At the AM05 level, HfZrBi (I4/mmm) shows a formation enthalpy of -0.22 eV atom⁻¹.
At the PBEsol level, Mg$_2$SiGe$_2$ (Cm) shows a formation enthalpy of 0.05 eV atom⁻¹.
According to SCAN, Pb$_2$SnS$_2$Te (P$\bar{3}$m1) has a formation enthalpy of -0.42 eV atom⁻¹.
At the LAK level, LaZnAl (Imm2) (remark: doubtful: it includes the strain energy of another functional's geometry) shows a formation enthalpy of -0.49 eV atom⁻¹.